{"formula": "NaInW2O8", "sg": "P2, no. 3", "xc": "HSE06+D3(BJ)-ATM", "calculated maximum gap around the Fermi energy [eV]": 4.677, "calculated HOMO-LUMO gap [eV]": 4.677}